Computed values

ErRh3Si2 (110) in Imma, terminated by Si over Rh and, on the other side, terminated by Rh over Er
functional: DFT-r2SCAN
surface energy γ̄ (mean of top and bottom surfaces): 2.22 J/m^2
directionally averaged mean tensile surface stress f: 1.2 N/m

Zn3BeTe4 in I-42m, (110) surface, ending in ZnBeTe2 over Te and, on the other side, ending in Te over 2 Zn
functional: r²SCAN+rVV10
surface energy γ̄ (mean of top and bottom surfaces): 0.47 J/m^2
energy separation of unfilled surface states below the conduction-band bottom: 0.17 eV
directionally averaged mean tensile surface stress f: 0.3 N/m

Y2Ru2In (101) in Immm, terminated by In over Y and, on the other side, terminated by Y over 2 Ru
functional: DFT-r2SCAN
surface energy γ̄ (mean of top and bottom surfaces): 1.55 J/m^2
directionally averaged mean tensile surface stress f: 2.2 N/m

CoRu7 (10-10) in P-6m2, terminated by 2 Ru over 2 Ru and CoRu and, on the other side, terminated by 2 Ru over CoRu
functional: DFT-r2SCAN
surface energy γ̄ (mean of top and bottom surfaces): 2.93 J/m^2
directionally averaged mean tensile surface stress f: 2.7 N/m

Ho3CrB7 (001) in Cmcm, terminated by Ho over B and, on the other side, terminated by B over B and HoCrB
functional: DFT-r2SCAN
surface energy γ̄ (mean of top and bottom surfaces): 2.57 J/m^2
directionally averaged mean tensile surface stress f: 1.9 N/m

La4Au3Ge in Pmm2, (001) surface, ending in La over Au and Au and, on the other side, ending in La over Au and Ge
functional: DFT-r2SCAN
surface energy γ̄ (mean of top and bottom surfaces): 0.71 J/m^2
directionally averaged mean tensile surface stress f: 1.2 N/m

GdPd2Ge2 (001) in I4/mmm, terminated by Gd over Ge and, on the other side, terminated by Ge over 2 Pd
functional: DFT-r2SCAN
surface energy γ̄ (mean of top and bottom surfaces): 1.35 J/m^2
directionally averaged mean tensile surface stress f: 0.4 N/m

HoAgSn (0001) in P6_3mc, terminated by Ag over Sn and, on the other side, terminated by Ho over Sn
functional: DFT-r2SCAN
surface energy γ̄ (mean of top and bottom surfaces): 1.40 J/m^2
directionally averaged mean tensile surface stress f: 0.2 N/m

olivine-type LiMgAsO4 (010), terminated by a half-occupied layer of Li over O
functional: DFT-r2SCAN
surface energy γ̄ (mean of top and bottom surfaces): 0.81 J/m^2
E_SS − E_V (filled surface states): 0.58 eV
directionally averaged mean tensile surface stress f: 0.0 N/m

Ba3YMnS6 in R-3c, (01-12) surface, ending in half a plane of S over Ba and, on the other side, ending in half a plane of S over S and BaY
functional: r²SCAN+rVV10
surface energy γ̄ (mean of top and bottom surfaces): 0.87 J/m^2
directionally averaged mean tensile surface stress f: 0.4 N/m

Ba4PtCuZn2 (0001) in P-6m2, terminated by Ba over CuZn and, on the other side, terminated by Ba over PtZn
functional: r²SCAN+rVV10
surface energy γ̄ (mean of top and bottom surfaces): 0.27 J/m^2
work of cleavage: 34.1 meV/Å^2
directionally averaged mean tensile surface stress f: 0.0 N/m

Cr2GaN MAX phase (10-11), terminated by N over Ga and, on the other side, terminated by Ga over Cr
functional: DFT-r2SCAN
surface energy γ̄ (mean of top and bottom surfaces): 1.55 J/m^2
directionally averaged mean tensile surface stress f: 0.7 N/m